Calculated properties

Formula	System	Theory	Remark	Oxygen K-edge absorption threshold shift ΔE relative to the same atom in the absence of the defect [eV]	O K-edge XANES centroid shift (same atom, with defect minus without) [eV]
low-density non-crystalline InGaZnO4 (mass density 5.53 g/cm³)	O atom (of a hydroxyl; neighbours In at 2.06 Å (which has 5 O), In at 2.10 Å (6 O); H at 0.988 Å; 0.99 Å from the defect) at interstitial H (charge +1; as a hydroxyl; nearest metals In at 2.6 Å, In at 2.6 Å, Ga at 2.8 Å, Zn at 3.1 Å and In at 3.1 Å)	LAK with a full core hole on r²SCAN geometries	such values missed their lab check; a learned potential made the glass; includes a lasting rearrangement of the glass	1.38	1.13